| crystal | symmetry | case | theory | remark | result |
|---|---|---|---|---|---|
| Σ3 (44-5)/(-2-27)[1-10] asymmetric tilt interface of CsCl-structured RuAl | - | - | r²SCAN + Landauer transport | this method missed its lab check on pure metals' clean boundaries | resistance-area product 1.57 fΩ m²; R̄ (incident from (44-5) grain) 68.8 %; R̄ (incident from (-2-27) grain) 67.2 %; area-normalized Landauer conductance 0.4337 ×10¹⁵ S/m² |
| isolated neutral Ne–Ti diatomic system | - | lowest-energy state found, with respect to the isolated atoms | scalar-relativistic ωB97M-V | not checked against measurements | interaction potential at an internuclear distance of 1.5 Å 5.431 eV; interaction potential at an internuclear distance of 1.6 Å 3.482 eV; interaction potential at an internuclear distance of 1.8 Å 1.535 eV; interaction potential at an internuclear distance of 2 Å 0.800 eV; interaction potential at an internuclear distance of 2.2 Å 0.498 eV; interaction potential at an internuclear distance of 2.4 Å 0.337 eV |
| H-terminated Si(100)-(2×1), one H per surface dimer atom | - | ethanol adsorbed, supercell area of 1.18 nm² | rev-vdW-DF2//r²SCAN+rVV10 | not checked against measurements | adsorption energy of the intact molecule, negative when bound -0.30 eV |
| glassy SiO$_{2}$ | - | one triplet O2 molecule, most stable site in a single supercell, center 3.25 Å from the nearest unperturbed host atom, shortest guest–host distance d(O–O) = 3.23 Å | rev-vdW-DF2 on r²SCAN+rVV10 geometries | not checked against measurements; a learned potential made the glass; the search can miss sites where the gas takes an electron or reacts | dissolution energy (referenced to the free gas, negative if favorable) -0.28 eV |
| Be(01-12) surface | P6$_{3}$/mmc | slab t = 15.8 Å, layer spacing at cut d = 0.44 Å, reconstructed cell a = 2.26 Å, b = 10.60 Å, Be site 0.96 Å below top atom | r²SCAN | - | nearest-neighbor Be-Be distance 2.187 Å |
| uncovered TiN(100) compared with amorphous SiO$_{2}$ having an OH density of 4.1 nm⁻² | - | initial uptake of MoO2Br2 after the inhibitor acetylacetone (enol) (100 Pa; a layer with a one-molecule gap in each cell wherever it stays), precursor partial pressure 10 Pa | transition-state theory on rev-vdW-DF2//r²SCAN+rVV10 (no better than guessing on published processes) | this method missed its lab check on sticking probabilities; first steps on ideal surfaces, not a film's selectivity; one patch of a glass that a learned potential made; the limits are for a further step that takes 1 s or no time; the slab has a lower form; this approach missed its lab check on selectivity; uptake on TiN(100) is rough | lower limit of log10(uptake rate on TiN(100) / uptake rate on SiO$_{2}$) at 250 °C 3.1; lower limit of log10(uptake rate on TiN(100) / uptake rate on SiO$_{2}$) at 400 °C 2.7; lower limit of log10(uptake rate on TiN(100) / uptake rate on SiO$_{2}$) at 550 °C 2.4; upper limit of lg(R_TiN(100)/R_SiO$_{2}$) at T = 250 °C 6.2; upper limit of lg(R_TiN(100)/R_SiO$_{2}$) at T = 400 °C 5.2; upper limit of lg(R_TiN(100)/R_SiO$_{2}$) at T = 550 °C 4.4 |
| amorphous SiBCN with 8 at.% H (Si$_{28}$B$_{24}$N$_{54}$C$_{8}$H$_{10}$ model) | - | reaction Si-C + NH3 → Si-NH2 + H-C of one molecule with one Si-C bond, for a single bond of 1.88 Å chosen as representative, the attacked Si having 3 N and 1 C nearest neighbours and the leaving C having 1 B and 3 Si at 77°, 99° and 115° to the bond, before the molecule is introduced | r²SCAN+rVV10 | the glass is a bond-switching model | q$_{Bader}$(attacked Si) 3.05 e; leaving C Bader charge -2.64 e |
| CrB-type ZrNi | - | r²SCAN geometry, a < c < b setting | GGA-PBEsol | the lattice has imaginary phonons at 295 K in one or more functionals | ρλ along the a axis at constant λ 12.4 ×10⁻¹⁶ Ω m²; resistivity–mean free path product for transport along b, constant-λ approximation 15.9 ×10⁻¹⁶ Ω m²; ρλ along the c axis at constant λ 19.0 ×10⁻¹⁶ Ω m²; resistivity-mean free path product ρλ in the constant-λ approximation (from the orientationally averaged conductivity) 15.3 ×10⁻¹⁶ Ω m² |
| gas-phase ionizing electron–SiF$_{2}$(NiPr$_{2}$) collision yielding SiF$_{2}$ + NiPr$_{2}$⁺ + 2e (fragment ion rearranged) | - | - | B2GP-PLYP-D3(BJ)//ωB97X-D3(BJ) | not checked against measurements | E$_{th}$ (thermochemical, 0 K) 7.11 eV |
| Ta(CH$_{3}$)Cl$_{2}$* dissociation to TaCl$_{2}$* + CH$_{3}$* on Al$_{3}$Ta(110)-Al | - | - | r²SCAN+rVV10//rev-vdW-DF2 | the same calculation in rev-vdW-DF2 missed its lab check | reaction barrier measured from the adsorbed reactant 0.68 eV |
| NiSi | Pnma | vacancy-mediated migration of gallium, Si sublattice, paired with V_Si, lattice parameters b < a < c, rich limits at the elemental references or the onset of spontaneous vacancy formation, other compounds not considered | r²SCAN | this method missed its lab check; an upper bound; diffusion in real samples may be far faster | activation energy for diffusion including vacancy formation in the nickel-rich limit 2.23 eV; activation energy for diffusion including vacancy formation in the silicon-rich limit 3.18 eV |
| isolated neutral Sr–Te diatomic system | - | lab energies for Sr on stationary Te, classical scattering off the repulsive wall of the lowest electronic state found | scalar-relativistic r²SCAN | not checked against measurements | nuclear stopping power per unit atomic number density at 169 eV 466 eV Å²; nuclear stopping power per unit atomic number density at 506 eV 846 eV Å²; nuclear stopping power per unit atomic number density at 1687 eV 1530 eV Å²; nuclear stopping power per unit atomic number density at 5060 eV 2410 eV Å² |
| F in place of O at the 180° domain wall on (010) in polar orthorhombic (Pca21) HfO2 | - | with the tetragonal pattern kept and the polar layers in register, charge +1, defect at (0.25, 0.75, 0.25) of the non-polar parent's cell, 3-fold O site, one defect per 53 Å² of wall, wall moving with oxygen staying in its cation tetrahedron | LDA on r²SCAN+rVV10 geometries | not checked against measurements | E$_{b}$ of the pristine domain wall (same wall area) 0.191 eV |
| H-covered Si(001)-2×1, with its top three layers of Ge | - | reaction H* + H* → H2(g) (recombinative desorption) with one atom from each of two neighbouring top atoms that aren't dimerised (GeH-H and GeH-H), 2.36 nm² cell | rev-vdW-DF2//r²SCAN+rVV10 | r2SCAN+rVV10 missed its lab check on barriers; a lower path may exist | activation energy E$_{a}$ 1.98 eV; reverse reaction barrier relative to the adsorbed product state 2.16 eV |
| initially clean Cu(111) with 1.5 Br atoms added per nm² | - | recoil ejection of CuBr from the surface, kick along the outward normal to the group CuBr as a whole with ligands that it shared with its neighbours, which has 9 Cu-Cu and 2 Br-Cu bonds to the surface and whose Cu lies 2.02 Å below the highest atom, 0.66 nm² cell at 0 K | r²SCAN+rVV10 on r²SCAN geometries | the same calculation in r2SCAN missed its lab check on differences between elements' cohesive energies | frozen-geometry removal energy E$_{rem}$ of neutral CuBr 5.32 eV |
| gas-phase electron-impact dissociative ionization Ni(OH) + e⁻ → OH⁺ + Ni + 2e⁻ | - | - | r²SCAN-D4//ωB97X-D3(BJ) | not checked against measurements; the double hybrid and the other functionals disagree; an electronic state is unsure | E$_{th}$ (thermochemical, 0 K) 16.41 eV |